Computed values

TlSr3Li in Cmcm by Meep, on r2SCAN => WGP ER (λ = 248 nm) 6.6 dB, transmittance of the wire-grid polariser at a wavelength of 248 nm 29 %
fcc Ir by Meep, on r2SCAN => WGP ER (λ = 248 nm) 26.3 dB, transmittance of the wire-grid polariser at a wavelength of 248 nm 64 %
Ru2Bi5O12 in C2/m by Meep, on r2SCAN with the gap of HSE06 => WGP ER (λ = 248 nm) 24.5 dB, transmittance of the wire-grid polariser at a wavelength of 248 nm 48 %
ZnSc6Te2 in P-62m, gap: HSE06, wavelength: 248, period: 100, width: 30, height: 150 by an index that was given by hand (remark: with an index that was given by hand) => WGP ER (λ = 248 nm) 17.7 dB, transmittance of the wire-grid polariser at a wavelength of 248 nm 41 %, thin-film refractive index (n) at λ = 248 nm 1.36, film extinction coefficient at 248 nm 1.83